crystal	system	functional	length of the Si–O bond to the leaving group [Å]
intermediate in the aqueous cleavage of the Si-O bond of Si(OH)-O at a corner of the cage Si4O6, whose other corners bear H (a cluster model of SiO2) by H3PO4	3 further explicit waters, etchant at 1 mol/L, associative path; at this point: adduct	B3LYP-D4/C-PCM	1.701